compound, symmetry, case, functional, remark, defect formation energy [eV]
Y3AuZn2, P4/mmm, "V_Au^0, 24-atom host supercell, chemical potentials taken from the elemental phases", PET-OMat-S (machine-learned potential), -, 2.28
Mo4NiCuAl10, Pmmm, "V_Mo^0 (site 2 of 3), 32-atom host supercell, chemical potentials taken from the elemental phases", SCAN+rVV10, doubtful: it includes the strain energy of another functional's geometry, 2.15
HfZr2Pd, P4/mmm, "V_Hf^0, 32-atom host supercell, chemical potentials taken from the elemental phases", PBEsol, -, 2.86
Pd5AgSn3, P63/mcm, "V_Pd^0 (11-fold site), 36-atom host supercell, chemical potentials taken from the elemental phases", HSE06, doubtful: it includes the strain energy of another functional's geometry, 1.13
RbCaVCl6, P312, "Cl_i^0, 27-atom host supercell, chemical potentials taken from the elemental phases", r2SCAN, doubtful: the reference from which the result counts may be unsound, -0.66
Mg4In4Sn, I4/mmm, "In_Mg^0, 27-atom host supercell, chemical potentials taken from the elemental phases", HSE06, doubtful: it includes the strain energy of another functional's geometry, 0.27
ZrTiW2Si8, C222, "neutral Si vacancy (next to 5 Si, 2 Ti, 2 W and 1 Zr), 24-atom cell, from the pure elements", MS2, doubtful: it includes the strain energy of another functional's geometry, 1.55
MnBi2Te4, P-1, "neutral Bi-on-Te antisite (site 3 of 4), 28-atom cell, from the pure elements", r²SCAN+rVV10, not the ground state; doubtful: it includes the strain energy of another functional's geometry, 1.06
Hf2Pd, Fd-3m, "V_Hf^0 (6-fold site), 24-atom supercell, Pd-rich conditions", r2SCAN, -, 2.07
sodium sulfite, P-3, "V_Na^0 (site 1 of 3), 36-atom host supercell, chemical potentials taken from the elemental phases", LDA, doubtful: it includes the strain energy of another functional's geometry, 4.03
PtCuPS2, Cmc21, "P_S^0 (next to 2 Cu and 2 Pt), 30-atom host supercell, chemical potentials taken from the elemental phases", PET-MAD-S 1.6 (machine-learned potential), -, 0.77
TaPd14Cu, P4/mmm, "Cu_Pd^0 (site 5 of 5), 32-atom host supercell, chemical potentials taken from the elemental phases", r²SCAN+SOC, doubtful: it includes the strain energy of another functional's geometry, 0.01
NbWSi3C5, P3m1, "V_Nb^0, 40-atom host supercell, chemical potentials taken from the elemental phases", MACE-MPA-0 (machine-learned potential), -, 4.25
Sc3CoZn2, P4/mmm, "V_Sc^0 (next to 4 Co, 6 Sc and 4 Zn), 24-atom host supercell, chemical potentials taken from the elemental phases", SevenNet-l3i5 (machine-learned potential), -, 2.16
Sn2Si5CGe6, P1, "C_Ge^0 (site 5 of 6), 28-atom host supercell, chemical potentials taken from the elemental phases", HSE06, doubtful: it includes the strain energy of another functional's geometry, 2.15
Hf2MoFe3, R-3m, "Hf_Fe^0, 24-atom host supercell, chemical potentials taken from the elemental phases", PBEsol, not the ground state, 1.48
Mg4SnSiO8, C2/m, "neutral O vacancy (next to 3 Mg and 1 Si), 28-atom cell, from the pure elements", PBEsol, -, 6.25
Ni5Ga2Si, I4/mmm, "neutral Si-on-Ni antisite (next to 8 Ni and 4 Si), 32-atom cell, from the pure elements", HSE06, doubtful: it includes the strain energy of another functional's geometry, -0.58
Hf2ZrNi4Sb4, I-42m, "Sb_i^0, 33-atom host supercell, chemical potentials taken from the elemental phases", PBEsol, -, 1.58
ordered Sn0.375Ge0.625Se0.25Te0.75, Cm, "Se_Sn^0 (site 1 of 3), 48-atom host supercell, chemical potentials taken from the elemental phases", PET-OMat-S (machine-learned potential), -, 1.10
CeCu2Si2, I4/mmm, "V_Ce^0, 25-atom host supercell, chemical potentials taken from the elemental phases", r2SCAN, -, 4.50
LaMnAl3, Pm-3m, "neutral N interstitial, 40-atom cell, from the pure elements", PBEsol, -, -0.89
AgAl2Te4, P-42m, "V_Ag^0, 28-atom host supercell, chemical potentials taken from the elemental phases", mBEEF, doubtful: it includes the strain energy of another functional's geometry, -0.27
Sc4RhZnGa2, R-3m, "Ga_Rh^0, 32-atom host supercell, chemical potentials taken from the elemental phases", AM05, doubtful: it includes the strain energy of another functional's geometry, 0.36
ordered Ta0.375Nb0.625P, Cm, "V_Nb^0 (site 2 of 5), 32-atom host supercell, chemical potentials taken from the elemental phases", MACE-MPA-0 (machine-learned potential), -, 3.07
ordered W0.75Mo0.25O2, Cm, "V_W^0 (site 1 of 3), 36-atom host supercell, chemical potentials taken from the elemental phases", PBEsol, -, 0.82
Y2AgCu4Ga3, P-4m2, "V_Ga^0 (5-fold site), 30-atom host supercell, chemical potentials taken from the elemental phases", r2SCAN, -, 1.40
InGa2Al4N7, R3m, "neutral N vacancy (site 4 of 7), 42-atom cell, from the pure elements", r2SCAN, -, 4.97
Li4HF3, Pm-3m, "neutral F vacancy, 32-atom cell, from the pure elements", r2SCAN, -, 7.41
KBa3Nb4O12, P4/mmm, "neutral Nb vacancy, 40-atom cell, from the pure elements", r2SCAN, doubtful, 3.51
Zn3Al2Sn3N8, P-4, "Al_i^0, 32-atom host supercell, chemical potentials taken from the elemental phases", PBEsol, -, 3.03
Ta2NbIn2S6, C2, "Ta_In^0, 33-atom host supercell, chemical potentials taken from the elemental phases", PBEsol, -, 2.99